Computed values

bare monoclinic HfO2(001), C atom (bonded to O and Co, and to O of the surface; one of 2 alike) of intact adsorbed CoCp(CO)2, coverage 0.95 per nm² | HSE06 ΔSCF on r2SCAN+rVV10 geometries (remark: its lab check passed, but had no case like this; the surface is metastable, as it has a lower form; a bond of the surface opens; less sure, as electrons probably drifted into a level that the hole pulls down) | core-level C 1s binding energy (from the vacuum level of the adsorbate-free surface, calibrated to one measured line) 292.91 eV
bare C54-TiSi2(001), S atom (bonded to 2 Si and 2 Ti of the surface) of adsorbed atomic S, coverage 0.64 per nm² | RPBE ΔSCF on r2SCAN+rVV10 geometries (remark: its lab check passed, but had no case like this; the thin slab distorts; the surface is metastable, as it has a lower form) | core-level S 2p3/2 binding energy (from the Fermi level, calibrated to one measured line) 162.46 eV
clean (110) surface of molybdenum, band of the in-plane vibration of H bonded to three Mo (mixed with the up-and-down vibration of H bonded to three Mo; 2 modes per cell) at the reacting site after the step Me* → CH2* + H* (earlier: Me is adsorbed alone), 1.1 nm² per periodic cell | r2SCAN+rVV10 (remark: such values missed their lab check in r2SCAN+rVV10; the product may have lower forms) | harmonic wavenumber (intensity-weighted mean) 807 cm-1 | harmonic wavenumber with D in place of H 572 cm-1
bixbyite In2O3 in Ia-3, Al on In's site next to Ga on In's site, charge +1, spin 1/2, on the In site with 6 O at a mean 2.18 Å and the In site with 6 O at a mean 2.19 Å, about C1 symmetry, nucleus: In with 6 O at 2.09 to 2.36 Å, 4.77 Å from the atom with the most spin | HSE06 hybrid DFT (remark: the isotropic part lacks core polarization) | principal ¹¹⁵In hyperfine value (smallest in size) -40.6 MHz | principal ¹¹⁵In hyperfine value (middle in size) -46.2 MHz | principal ¹¹⁵In hyperfine value (largest in size) -47.0 MHz
θ-Al₂O₃, N_O–V_O, charge 0, spin 1/2, on the O site with 3 Al at a mean 1.83 Å and the O site with 4 Al at a mean 1.93 Å, about Cs symmetry, nucleus: O with 3 Al at 1.75 to 1.87 Å, 3.41 Å from the atom with the most spin, mean of 2 alike | r2SCAN on HSE06 geometries (remark: this charge is never the stable one) | quadrupole coupling eQVzz/h of ¹⁷O 3.85 MHz | net spin on the atom (in its Voronoi cell) 0.018 electrons
AlN(0001), with three F for every four top Al atoms, surface Al atom (bonded to F and 3 N; 1.7 Å below the adsorbate-free surface's top heavy atom; one of 2 alike) beside intact adsorbed SiCl4, coverage 1.00 per nm² | PBEsol ΔSCF on r2SCAN+rVV10 geometries (remark: its lab check passed, but had no case like this; the slab has an unscreened polarization field; the slab's own field lowers the top's lines by roughly 0.55 eV against the substrate's; at best metastable, as a reacted form is lower; a bond of the surface opens) | core-level Al 2p3/2 binding-energy shift (relative to the substrate's own line) -0.48 eV
amorphous In-Ga-Zn oxide (In:Ga:Zn = 2:1:2), O atom (neighbours Zn at 1.96 Å (which has 4 O), Zn at 2.09 Å (4 O), In at 2.18 Å (5 O), In at 2.20 Å (5 O)), defect-free, quenched sample 5, 1 eV broadening, energy scale calibrated to ZnO's measured peak | r2SCAN with half a core hole (remark: not checked against measurements; a learned potential made the glass) | peak cross-section of the O K-edge absorption (1st of 3 peaks) 0.81 Mb | peak cross-section of the O K-edge absorption (2nd of 3 peaks) 0.93 Mb | peak cross-section of the O K-edge absorption (3rd of 3 peaks) 1.05 Mb
aqueous [WOF₂(OH)(H₂O)₂] + H⁺ + e⁻ ⇌ [WF₂(OH)₂(H₂O)₂] | r2SCAN-D4/SMD//B3LYP-D4 with no outer waters (remark: the same calculation in ωB97M-V/SMD missed its lab check; the method's mean absolute error on like measurements is 0.26 V) | standard reduction potential vs SHE -1.00 V
HCOOH adsorbed on Ru(101̄5) already carrying 8.9 O adatoms per square nanometre, slab cell with a surface area of 1.35 nm² | rev-vdW-DF2 (remark: this method missed its lab check on clean surfaces; the search may have missed a lower arrangement of the layer) | adsorption energy (negative if bound) -0.97 eV
P42/nmc tetragonal ZrO₂, Tb on 6.25% of cation sites, compensating O vacancies on 1.56% of O sites, fully relaxed, single Zr₃₀Tb₂O₆₃ SQS | DFT-LDA (remark: the same calculation in r2SCAN+rVV10 missed its lab check) | energy relative to the polar Pca21 phase -23.3 meV per formula unit
bare α-quartz SiO2(0001), closed by siloxane bridges, band of the symmetric N-C stretch of CH3 bonded to N (mixed with the rock of CH3 bonded to N; Si-N stretch of N bonded to two C and Si; one mode per cell) at the reacting site after the step SiMe3(NMe2) → SiMe3* + NMe2*, 1.4 nm² cell | DFT (PBEsol) (remark: such values missed their lab check in r2SCAN+rVV10; the product may have lower forms) | harmonic wavenumber 1000 cm-1
Ge–Si bond cleavage in GeH(OH)₂-SiH₃ (a cluster model of SiGe) by HF together with H₃O⁺ in aqueous solution, explicit solvation by 3 extra waters, 1 molar etchant in preassociated form, associative channel, distinct from the lowest channel identified | ωB97M-V/C-PCM//B3LYP-D4 (remark: this method missed its lab check; ωB97M-V's barriers for Ge and SiGe are far above those from measured etch rates) | Gibbs energy barrier at 25 °C (largest rise from the reactants or any minimum reached first) 185.4 kJ/mol
CoCl₂(101̄4) with one added CoCl₂ unit, reaction Co* + 2 Cl* + Hhfac(g) → CoCl(hfac)(g) + HCl(g) at the added Co atom (originally bonded to 4 Cl), 1.49 nm² slab cell | HSE06-D3(BJ)//r2SCAN+rVV10 (remark: r2SCAN+rVV10 missed its lab check on which materials etch) | overall reaction energy per atom removed 1.16 eV
Mg(Hf) substitutional point defect at the 180° domain wall with (010) wall plane in FE orthorhombic Pca2_1 HfO₂, tetragonal mode preserved across the wall, polar layers in registry, charge state -2, defect at (0, 0, 0) in the nonpolar parent cell, one defect per 53 Å² of wall, wall motion with O remaining inside its cation tetrahedron | r2SCAN on r2SCAN+rVV10 geometries (remark: not checked against measurements) | barrier for the same area of wall without the defect 0.282 eV
rutile SnO₂ in P4₂/mnm, point defect Tc_Sn, charge +1, spin 1, about C2h symmetry, nucleus: O with 1 Tc at 1.99 Å and 2 Sn at 2.09 to 2.10 Å, 1.99 Å from the atom with the most spin, mean of 2 alike | r2SCAN on HSE06 geometries (remark: in a test radical the isotropic part was over 25% off the all-electron value) | isotropic ¹⁷O hyperfine coupling a -5.75 MHz | axial ¹⁷O hyperfine coupling b (A∥ = a + 2b) -4.21 MHz
clean (111) surface of copper, band of the C-C stretch of CH bonded to two C and Cu (mixed with the bend of CH bonded to two C and Cu; C-C stretch of CH bonded to two C; the higher in wavenumber of 2 such; one mode per cell) at the reacting site after the step RuCp2 → Ru(C5H5)* + C5H5*, 0.9 nm² per periodic cell | r2SCAN+rVV10 (remark: not checked against measurements; the product may have lower forms) | infrared intensity (per cell, field normal to the surface) 0.0 km/mol
amorphous In-Ga-Zn-O (In:Ga:Zn = 1:4:1), In atom (bonded to 6 O; 2.63 Å from the defect) at interstitial H (charge +1; as a hydroxyl; nearest metals Zn at 2.5 Å, Ga at 2.6 Å, In at 2.6 Å, Ga at 2.8 Å and Ga at 2.8 Å) | r2SCAN meta-GGA (remark: not checked against measurements; a learned potential made the glass; includes a lasting rearrangement of the glass; without the cell's charged background, about 0.2 eV higher per unit of positive charge; with the core hole its sign may differ) | initial-state In 1s binding-energy shift (relative to its element's mean in the defect-free film) 0.33 eV | initial-state In 1s binding-energy shift (relative to the same atom without the defect) 0.25 eV
gas-phase reaction Rh(C₂H₄)₂(acac) + GeH₄ → RhH(C₂H₄)₂(GeH₃)(acac), acac: acetylacetonate | ωB97X-D3(BJ) (remark: a species has a lower, rearranged form) | reaction entropy at 298 K and 1 bar -132.5 J/(mol K) | zero-point contribution to the reaction enthalpy 7.1 kJ/mol
antipolar Pbca phase of HfO₂ with Sc substituted on 12.5% of the cation sites and 3.12% of the O sites vacant for charge compensation, polar-phase (111) in-plane lattice, ε_∥ = 0%, this phase in its lowest-energy epitaxial orientation, single quasirandom Hf₂₈Sc₄O₆₂ supercell | r2SCAN meta-GGA (remark: not checked against measurements) | energy relative to the polar Pca21 film -8.0 meV per formula unit
amorphous In-Ga-Zn oxide (In:Ga:Zn = 1:3:2), In atom (neighbours O at 2.12, 2.13, 2.14, 2.22, 2.26 and 2.27 Å; nearest metal Zn at 2.98 Å; 3.53 Å from the defect) at an O vacancy (charge +2; the missing O was bonded to 2 Ga; nearest metals Ga at 1.6 Å, Ga at 2.7 Å, Zn at 2.8 Å, Ga at 3.1 Å and In at 3.5 Å) | HSE06 ΔSCF on r2SCAN geometries (remark: not checked against measurements; a learned potential made the glass; includes a lasting rearrangement of the glass; without the cell's charged background, about 0.2 eV higher per unit of positive charge) | core-level In 3d binding-energy shift (relative to its element's mean in the defect-free film) -0.50 eV
amorphous Ga-Zn oxide (Ga:Zn = 1:1), O atom (bonded to 2 Ga and 2 Zn; 3.92 Å from the defect) at an O vacancy holding two H (charge 0; as two H on metals; the missing O was bonded to 2 Ga and 1 Zn; nearest metals Ga at 1.8 Å, Ga at 1.9 Å, Zn at 2.4 Å, Zn at 2.6 Å and Ga at 3.4 Å) | r2SCAN meta-GGA (remark: not checked against measurements; a learned potential made the glass; includes a lasting rearrangement of the glass; with the core hole its sign may differ) | initial-state O 1s binding-energy shift (relative to its element's mean in the defect-free film) 0.21 eV | initial-state O 1s binding-energy shift (relative to the same atom without the defect) 0.11 eV
amorphous Ga-Zn oxide (Ga:Zn = 1:2), O atom (bonded to 1 Ga and 3 Zn; 3.20 Å from the defect) at an O vacancy (charge 0; the missing O was bonded to 1 Ga and 3 Zn; nearest metals Ga at 1.4 Å, Zn at 1.6 Å, Zn at 2.2 Å, Zn at 2.3 Å and Zn at 3.2 Å) | HSE06 on r2SCAN geometries (remark: such values missed their lab check; a learned potential made the glass; the sign means little, as η is near 1) | quadrupole coupling C_Q of ¹⁷O -2.41 MHz
Si-site Ti near the boundary between SiO₂ and polar-face 4H-SiC, in 4H-SiC, 1.3 Å from C-face SiO₂/4H-SiC(0001̄) interface 2, site coordinated by 4 C | TASK (remark: one site in one model; one charge is only metastable) | transition level above valence band of 4H-SiC (+1/0) -0.09 eV | transition level above valence band of 4H-SiC (0/-1) 3.02 eV
unpassivated (110) face of rutile-structured GeO₂, ordered monolayer of the amine C6H7N (R-NH2 → RNH2*, R = phenyl), surface density 4.2 molecules per nm², 3 in each cell | rev-vdW-DF2 (remark: this kind of calculation missed its lab check; sensitive to the slab's thickness; such changes were mostly too negative; not every molecule is bonded to the surface) | change in work function on coating (the step in the vacuum level, with no band bending) -2.42 eV